Simulation summary

cubic IrSi (P2₁3, cubic) was studied in PBEsol, where its D_calc equals 13.83 g/cm3, its mean nearest-neighbour (NN) spacing equals 2.470 Å, its lattice parameter along the a axis equals 4.730 Å and its average distance from the Ir site to its 7 nearest neighbors equals 2.528 Å. When IrSi (Pnma) is measured, the density is 13.1 g/cm³.
triclinic Ge₃Hf₂N₈Zr (P1, triclinic) was studied in PBEsol, where its D_calc equals 7.433 g/cm3, its mean nearest-neighbour (NN) spacing equals 1.894 Å, its lattice parameter along the a axis equals 5.871 Å, its b lattice parameter equals 5.882 Å, its c equals 5.889 Å and its average distance from the Ge site to its 4 nearest neighbors equals 1.871 Å.